Calculated properties

| Formula | Space group | System | Method | Result | lab value |
|---|---|---|---|---|---|
| Al2ScIn3N6 | P31m, no. 157 | uniaxially strained by -2.4% along [11-20] | HSEsol | calculated lowest direct band-gap energy E_dir 2.139 eV | - |
| Bi2Na3K3 | P-6m2, no. 187 | - | DFT (PBEsol) | average volume per atom 37.5 Å3/atom | - |
| GaScO3 | R-3, no. 148 | - | DFT (LDA) | calculated VBM–CBM gap 4.06 eV | - |
| w-BN | P6_3mc, no. 186 | - | PW91 | calculated VBM–CBM gap 5.25 eV | BN (hexagonal, P63/mmc): band gap 6.4 eV (approximate) |
| Sn3SiC4 | P-43m, no. 215 | - | DFT (PBEsol) | average volume per atom 14.3 Å3/atom | - |
| antiperovskite SnSr3O | - | - | PBE0 | calculated VBM–CBM gap 0.34 eV | - |
| In2SbAl2As5 | R3m, no. 160 | - | DFT (PBEsol) | density of states within about 0.2 eV of the Fermi energy 0.272 states/eV per atom | - |
| BaFeO3 | Pm-3m | +1.5% shear strain between [001] and [110] | hybrid DFT (HSE06) | calculated VBM–CBM gap 0.00 eV | - |